Simulation summary

* BaMnN₃, (100)-cut slab, approximately 8 Å thick, indexed in the ordered unit cell, with Re on the outermost Mn sites: HSE06 N(E) within ~0.2 eV of E_F 0.354 states/eV per atom